We ran PBEsol on HfNb2TiO8 (Cmm2) (+1.5% uniaxial strain along [001]) and found that its volume is 11.6 Å³ per atom.